DFT results

1. zircon-type NbBO4: r2SCAN+rVV10 electron density-of-states effective mass 8.93 m_0, DOS effective mass m_d* for holes 3.27 m_0, minimum energy separation to the next conduction band for states near the CBM 0.56 eV, electron effective mass in the lightest direction 4.65 m_0, effective electron mass m_n* in the direction of largest mass 5.44 m_0, absolute CBM offset between spin channels 0.00 eV
2. La2MgSnO6 [P21/c]: r2SCAN+rVV10 electron density-of-states effective mass 0.69 m_0, DOS effective mass m_d* for holes 1.67 m_0, minimum energy separation to the next conduction band for states near the CBM 0.41 eV, electron effective mass in the lightest direction 0.58 m_0, effective electron mass m_n* in the direction of largest mass 0.86 m_0, absolute CBM offset between spin channels 0.00 eV
3. wurtzite-derived Zn2PN3: a calculation of effective masses (r2SCAN on HSE06's structure, without spin-orbit coupling) electron density-of-states effective mass 0.34 m_0, DOS effective mass m_d* for holes 1.64 m_0, avg. m_h* 0.91 m_0, minimum energy separation to the next conduction band for states near the CBM 1.90 eV, electron effective mass in the lightest direction 0.32 m_0, effective electron mass m_n* in the direction of largest mass 0.37 m_0
4. cubic CsNbN2 (cesium niobium nitride) [Fd-3m, no. 227]: r2SCAN meta-GGA electron density-of-states effective mass 0.69 m_0, DOS effective mass m_d* for holes 4.31 m_0, minimum energy separation to the next conduction band for states near the CBM 0.00 eV, electron effective mass in the lightest direction 0.43 m_0, effective electron mass m_n* in the direction of largest mass 0.43 m_0, absolute CBM offset between spin channels 0.00 eV
5. tetragonal MgGa2SiN4 [I-42m, no. 121]: a calculation of effective masses (r2SCAN on HSE06's structure, without spin-orbit coupling) electron density-of-states effective mass 0.28 m_0, DOS effective mass m_d* for holes 1.90 m_0, avg. m_h* 1.24 m_0, minimum energy separation to the next conduction band for states near the CBM 0.55 eV, electron effective mass in the lightest direction 0.27 m_0, effective electron mass m_n* in the direction of largest mass 0.32 m_0
6. orthorhombic RbY2AgS4 (rubidium yttrium silver sulfide) [Cmcm, no. 63]: r2SCAN+rVV10, without spin-orbit coupling, at 300 K electron density-of-states effective mass 1.45 m_0, DOS effective mass m_d* for holes 1.19 m_0
7. triclinic bismuth triazide [P-1, no. 2]: r2SCAN+rVV10 electron density-of-states effective mass 2.67 m_0, DOS effective mass m_d* for holes 1.41 m_0, minimum energy separation to the next conduction band for states near the CBM 0.53 eV, electron effective mass in the lightest direction 0.45 m_0, effective electron mass m_n* in the direction of largest mass 14.66 m_0, absolute CBM offset between spin channels 0.00 eV
8. rhombohedral Bi3ScS6 (bismuth scandium sulfide) [R-3, no. 148]: r2SCAN+rVV10 electron density-of-states effective mass 0.85 m_0, DOS effective mass m_d* for holes 5.04 m_0, minimum energy separation to the next conduction band for states near the CBM 0.26 eV, electron effective mass in the lightest direction 0.54 m_0, effective electron mass m_n* in the direction of largest mass 0.63 m_0, absolute CBM offset between spin channels 0.00 eV
9. orthorhombic MgSiAsP [I2_12_12_1, no. 24]: r2SCAN+rVV10 electron density-of-states effective mass 0.35 m_0, DOS effective mass m_d* for holes 0.46 m_0, minimum energy separation to the next conduction band for states near the CBM 1.06 eV, electron effective mass in the lightest direction 0.34 m_0, effective electron mass m_n* in the direction of largest mass 0.38 m_0, absolute CBM offset between spin channels 0.00 eV
10. trigonal Mn4Ta2O9 (manganese tantalum oxide) [P-3c1, no. 165]: r2SCAN+U, without spin-orbit coupling, at 300 K electron density-of-states effective mass 1.10 m_0, DOS effective mass m_d* for holes 9.47 m_0
11. β-cadmium diphosphide: r2SCAN, without spin-orbit coupling, at 300 K electron density-of-states effective mass 1.39 m_0, DOS effective mass m_d* for holes 2.56 m_0
12. orthorhombic GdBiSe3 (gadolinium bismuth selenide) [Pnma, no. 62]: r2SCAN+rVV10 electron density-of-states effective mass 2.48 m_0, DOS effective mass m_d* for holes 1.49 m_0, minimum energy separation to the next conduction band for states near the CBM 0.00 eV, electron effective mass in the lightest direction 1.04 m_0, effective electron mass m_n* in the direction of largest mass 1.51 m_0, absolute CBM offset between spin channels 0.00 eV
13. tetragonal Cd4BeTe5 (cadmium beryllium telluride) [I-4, no. 82]: r2SCAN meta-GGA electron density-of-states effective mass 0.12 m_0, DOS effective mass m_d* for holes 1.58 m_0, minimum energy separation to the next conduction band for states near the CBM 2.03 eV, electron effective mass in the lightest direction 0.13 m_0, effective electron mass m_n* in the direction of largest mass 0.13 m_0, absolute CBM offset between spin channels 0.00 eV
14. wolframite-type scandium tantalate: r2SCAN+rVV10 electron density-of-states effective mass 5.42 m_0, DOS effective mass m_d* for holes 7.64 m_0, minimum energy separation to the next conduction band for states near the CBM 0.00 eV, electron effective mass in the lightest direction 2.02 m_0, effective electron mass m_n* in the direction of largest mass 2.76 m_0, absolute CBM offset between spin channels 0.00 eV
15. hexagonal Li2O2 [P63/mmc]: r2SCAN meta-GGA electron density-of-states effective mass 1.37 m_0, DOS effective mass m_d* for holes 10.20 m_0, minimum energy separation to the next conduction band for states near the CBM 2.23 eV, electron effective mass in the lightest direction 0.41 m_0, effective electron mass m_n* in the direction of largest mass 2.62 m_0, absolute CBM offset between spin channels 0.00 eV
16. orthorhombic AgCd2GaS4 (silver cadmium gallium sulfide) [Pmn2_1, no. 31]: r2SCAN+rVV10 electron density-of-states effective mass 0.17 m_0, DOS effective mass m_d* for holes 1.49 m_0, minimum energy separation to the next conduction band for states near the CBM 1.38 eV, electron effective mass in the lightest direction 0.17 m_0, effective electron mass m_n* in the direction of largest mass 0.18 m_0, absolute CBM offset between spin channels 0.00 eV